{"compound": "In2O3 in the amorphous state", "system": "O atom (neighbours In at 2.06 Å (which has 5 O), In at 2.12 Å (6 O), In at 2.15 Å (6 O); 3.86 Å from the defect) at an O vacancy (charge +2; the missing O was bonded to 4 In; nearest metals In at 2.1 Å, In at 2.1 Å, In at 2.6 Å, In at 3.0 Å and In at 3.5 Å)", "method": "r2SCAN", "remark": "such values missed their lab check; a learned potential made the glass", "¹⁷O QCC (C_Q) [MHz]": 4.82, "EFG asymmetry parameter η": 0.56}
{"compound": "monoclinic HfO2", "space_group": "P21/c", "system": "Ba on Hf's site next to interstitial F, charge -1, on the O site with 3 Hf at 2.04 to 2.14 Å, atom: F with 3 Hf at 2.15 to 2.67 Å, 6 O at 2.26 to 2.75 Å and 1 Ba at 2.42 Å, part of the defect", "method": "PBEsol ΔSCF on r2SCAN geometries", "remark": "such values missed their lab check, which had only other elements", "F 1s BE shift referenced to the fluorine-on-oxygen defect with charge +1 [eV]": -1.14}